First-principles data

r2SCAN predicts that orthorhombic LiBr·H2O [Amm2] has a computed band gap of 4.8 eV. r2SCAN predicts that tetragonal Pt2NpSi2 [P4/nmm] has a density of 12.94 g/cm³, an energy above competing phases of -49 meV/atom, a cohesive energy of 6.03 eV/atom and a states at Fermi level of 0.62 per eV per atom. PBE gives SrRu2Si2 [I4/mmm] an energy of formation of -0.7 eV/atom. r2SCAN predicts that rhombohedral Pt2Pr2Ca [R-3] has a density of 8.98 g/cm³, an energy above competing phases of -4 meV/atom and a states at Fermi level of 0.66 per eV per atom. r2SCAN predicts that cubic terbium trialuminide [Pm-3m] has an energy of formation of -0.5 eV/atom. r2SCAN+rVV10 predicts that orthorhombic ZrPbSi2O8 [Pmma] has a net moment of 0.0 μB/atom. Our DFT code (PBEsol) gives SiO2: α-quartz with 1 N added and 2 O removed, in charge state +1, structure 0be455 an energy from the start of -1.12 eV. r2SCAN predicts that tetragonal NiNdSb2 [P4/nmm] (remark: 4f moments left out) has a net moment of 0.0 μB/atom. Our DFT code (r2SCAN) predicts that sodium-doped SnSe with a dopant concentration of 10^18.65 cm⁻³, grown at 300 °C and anion share 1 (remark: an upper limit) has a log10 of the compensating charge per cm³ of 12. r2SCAN predicts that orthorhombic Cu2YO2Cl [Cmmm] has a volume of 17 Å³/atom. VASP (PBEsol) gives WSe2 grown at 700 °C with anion share 0.8, incorporating 40% WS2 and 10^19.5 niobium atoms per cm³ (remark: an upper limit) a log10 of the compensating charge per cm³ of 12. r2SCAN predicts that tetragonal lithium zinc chloride [I-42m] has a density of 2.25 g/cm³ and an energy above competing phases of 5 meV/atom. HSE06 predicts that Pr2Sm2O4Se3 [Amm2] has a volume of 20 Å³/atom. r2SCAN+rVV10 gives cubic TiCu4S4 [P-43m] an energy of formation of -0.7 eV/atom. Our DFT code (r2SCAN) predicts that MoS2 incorporating 15% MoSe2 and 10^20.5 tantalum atoms per cm³, grown at 850 °C with anion share 0.6 under a hydrogen pressure of 10^−3 bar and subsequently heat-treated at 775 °C (remark: hydrogen from H2 or its compound with the anion, whichever gives it the lower chemical potential) has a log10 of the holes per cm³ of 20.50 and a supersaturation of -0.142 eV. r2SCAN predicts that the (211) surface of L12 Pt3Sn [Pm-3m] has a surface energy of 1.6 J/m2. r2SCAN gives hexagonal Ni2CoSc3Y3 [P-62m] (remark: the magnetic order is undecided) a net moment of 0.1 μB/atom. HSE06 gives tetragonal BiOBr [P4/nmm] a computed band gap of 3.0 eV. Measurements on it find a band gap of 2.75 eV. r2SCAN+rVV10 predicts that cubic perovskite strontium metasilicate has an energy of formation of -3.1 eV/atom. Experiment gives SrSiO3 (hexagonal) a formation enthalpy of -1646 kJ/mol, or -3.412 eV/atom. r2SCAN+rVV10 predicts that the monoclinic TiZrN2Br2(010) surface [P2/c] has a surface energy of 0.1 J/m2. VASP (PBEsol with hybrid band edges) gives WSe2 doped to 10^20.7 cm⁻³ with niobium and grown at 1100 °C in 10^0 bar of hydrogen with the anion chemical potential a fraction 0.35 of the way from the anion-poor to the anion-rich limit a log10 of the holes per cm³ of 20.66, a log10 of the solubility per cm³ of 20.93 and a supersaturation of -0.130 eV. HSE06 defect energies with mass action predicts that tantalum-doped WS2 with a dopant concentration of 10^20.7 cm⁻³, grown at 1100 °C and anion share 0.6 has a log10 of the holes per cm³ of 20.70 and a supersaturation of -0.0370 eV. evGW0 gives KNa2PO4 [I-42m] a computed band gap of 8.4 eV. r2SCAN predicts that the cubic RhCaSi(110) surface [P213] has a surface energy of 1.0 J/m2.